Simulation summary

- Al4Ga3V2 (C2/m): DFT-r2SCAN resistivity times mean free path along worst axis 35.1 ×10⁻¹⁶ Ω m²
- Na6VBr8 (Fm-3m): r²SCAN+U+rVV10 formation energy -1.67 eV/atom